At the r2SCAN meta-GGA level, an O atom (bonded to 1 In and 2 Ga; 3.52 Å from the defect) at interstitial H (charge +1; as a hydroxyl; nearest metals Zn at 2.4 Å, Zn at 2.4 Å, Ga at 2.7 Å, In at 2.9 Å and Zn at 3.4 Å) in low-density a-InGaZnO₄ (ρ = 4.75 g/cm³) (remark: not checked against measurements; a learned potential made the glass; without the cell's charged background, about 0.2 eV higher per unit of positive charge; with the core hole its sign may differ) shows an O 1s XPS binding energy shift (initial-state approximation) referenced to the mean of all O sites in the defect-free film of 0.05 eV and an initial-state O 1s core-level binding energy shift relative to the same atom in the defect-free structure of 0.16 eV.